First-principles data

| Crystal | Space group | Method | Result | observed |
|---|---|---|---|---|
| FeNbF6 | P-1, #2 | r2SCAN+U | theoretical density 3.83 g/cm3; energy relative to competing phases 2 meV per atom | - |
| RbAuBr2 | Pnma, #62 | r2SCAN+rVV10 | theoretical density 5.57 g/cm3; energy relative to competing phases 57 meV per atom; E_coh 2.94 eV atom⁻¹ | - |
| hexagonal KLiSO4 | - | r2SCAN meta-GGA | theoretical density 2.40 g/cm3; energy relative to competing phases -7 meV per atom; E_coh 4.44 eV atom⁻¹ | density 2.393 g/cm³ |
| Ca2SnVO6 | P21/c, #14 | r2SCAN+U | theoretical density 4.95 g/cm3; energy relative to competing phases 31 meV per atom | - |
| LiLa2NiO6 | R-3, #148 | r2SCAN meta-GGA | theoretical density 6.58 g/cm3; energy relative to competing phases 39 meV per atom; E_coh 5.61 eV atom⁻¹; electronic density of states at the Fermi level N(EF) 0.59 per eV per atom | - |
| Rb2HgS2 | C2/m, #12 | r2SCAN+rVV10 | theoretical density 4.15 g/cm3; energy relative to competing phases 14 meV per atom; E_coh 2.69 eV atom⁻¹ | - |
| Ca5Sb3 | P63/mcm, #193 | r2SCAN+rVV10 | theoretical density 3.85 g/cm3; energy relative to competing phases 9 meV per atom; E_coh 3.62 eV atom⁻¹; electronic density of states at the Fermi level N(EF) 0.09 per eV per atom | - |
| Hf2RhCu | Fm-3m, #225 | r2SCAN meta-GGA | theoretical density 12.75 g/cm3; E_coh 6.00 eV atom⁻¹; electronic density of states at the Fermi level N(EF) 0.73 per eV per atom | - |
| NaCaCrF6 | P312, #149 | r2SCAN+U | theoretical density 3.17 g/cm3; energy relative to competing phases 7 meV per atom | - |
| LiMg2Pd | Fm-3m | DFT (PBE) | theoretical density 3.93 g/cm3; energy relative to competing phases -68 meV per atom; E_coh 2.55 eV atom⁻¹; electronic density of states at the Fermi level N(EF) 0.40 per eV per atom | - |
| CoCO3 | R-3c | r2SCAN+U+rVV10 | theoretical density 4.27 g/cm3; energy relative to competing phases -169 meV per atom | density 4.13 g/cm³ (given as relative density) |
| RbAgSe | P63/mmc | DFT (PBE) | theoretical density 4.87 g/cm3; energy relative to competing phases -37 meV per atom; E_coh 2.67 eV atom⁻¹ | - |